According to optB88-vdW//rev-vdW-DF2, NH2 adsorbed on Ru(0001) precovered with 0.6 cymene per nm² (1.59 nm² cell, cymene: p-cymene) (remark: the same calculation in rev-vdW-DF2 missed its lab check on clean surfaces; the clean surface's cell may differ in width) has a ΔΔE_ads vs. clean surface (positive = weaker binding) of 0.06 eV. At the RPBE//rev-vdW-DF2 level, MoO2F2* on H-precovered Mo(110), 10.7 H nm⁻² (simulation cell of 1.12 nm² in the surface plane) (remark: the same calculation in rev-vdW-DF2 missed its lab check on clean surfaces; it may split as it lands) shows a ΔΔE_ads vs. clean surface (positive = weaker binding) of 0.59 eV.